Simulation summary

- hydroxylated monoclinic HfO$_2$($\bar{1}$11) surface (2.3 terminal OH/nm², 2.3 bridging OH/nm²), N atom (bonded to 3 C, and to Hf of the surface) of intact adsorbed NMe3, at a coverage of 0.76/nm²: PBEsol ΔSCF on r2SCAN+rVV10 geometries (remark: not checked against measurements) core-level N 1s binding-energy shift (relative to N bonded to 3 C in gaseous NMe3) 0.01 eV
- clean (0001) surface of ruthenium, N atom (in C10H24N3W; bonded to 2 C and W) of reacted W(NtBu)2(NMe2)2 (split into C10H24N3W (on Ru) and C2H6N (on Ru)), at a coverage of 0.63/nm²: r2SCAN ΔSCF on r2SCAN+rVV10 geometries (remark: not checked against measurements; other products may be lower) core-level N 1s binding-energy shift (relative to N bonded to 2 C and W in gaseous W(NtBu)2(NMe2)2, after adding the adsorbate-free surface's work function) -0.10 eV, initial-state part of the N 1s shift (relative to N bonded to 2 C and W in gaseous W(NtBu)2(NMe2)2, after adding the adsorbate-free surface's work function) 1.84 eV, final-state (screening) part of the N 1s shift (relative to N bonded to 2 C and W in gaseous W(NtBu)2(NMe2)2, after adding the adsorbate-free surface's work function) -1.94 eV